Calculated properties

We ran r2SCAN+rVV10 on an isolated slab with 8 metal-atom layers built from bulk ferroelectric Pca21 Hf0.5Zr0.5O2 in the (101) orientation (3 F⁻ added at the positive polar surface and 3 F replacing O at the negative one per 74 Å², 1×2 in-plane supercell, polar c axis, Hf planes alternating with Zr planes) (remark: not checked against measurements; the bare film is only metastable) and found that its ionization energy shift with respect to the bare film (referenced to the bulk band edge, average of both faces) is 0.78 eV. When the (F_C–Mg_Si) defect complex in 4H-SiC (energetically preferred configuration in each charge state) is calculated with DD-r2SCAN (remark: not checked against measurements), the minimum principal component of the elastic dipole tensor, charge state +1, Fermi level at the valence band maximum (positive for expansion) is 9.6 eV, the second-largest principal value of the elastic dipole tensor Pij at q = +1 with the Fermi level at the valence band edge (positive sign for expansion) is 12.7 eV and the largest eigenvalue of the defect force-dipole tensor at charge +1, with the Fermi level at the valence band edge (positive when the defect expands the lattice) is 17.0 eV. We ran RPBE on rescaled r2SCAN geometries on an unsupported (110) film with a thickness of 1.14 nm, made of Cu (space group Fm-3m, No. 225) (thickness: 9 atomic layers, top-side adsorbate: ordered N at 5.5 atoms/nm², temperature: 300 K, transport direction: [1-10]) (remark: not checked against measurements) and found that its width-normalised Sharvin conductance GSh/W is 9.22 G₀/nm, its ballistic Landauer conductance per cross-sectional area G/A is 0.611 ×10¹⁵ S/m², its ballistic G/A as a fraction of the bulk value is 0.547, its conductivity ratio σ/σ_bulk assuming equal, constant relaxation times is 0.275 and its ballistic conductance normalised by that of the bare film for the same transport direction is 0.535. When the Nb_Cd defect in sphalerite-type CdTe (spin-polarized, total moment 1 μB at charge state +2 and 2 μB at charge state +1) is calculated with HISS (remark: such values missed their lab check), the structural relaxation energy of the q = +2 state from the atomic positions of the q = +1 state is 0.30 eV, the S (q = +2, from the q = +1 geometry) is 20, the ħω_eff, charge state q = +2, along the +2/+1 configuration coordinate is 14 meV, the structural relaxation energy of the q = +1 state from the atomic positions of the q = +2 state is 0.32 eV, the S (q = +1, from the q = +2 geometry) is 21 and the ħω_eff, charge state q = +1, along the +2/+1 configuration coordinate is 15 meV.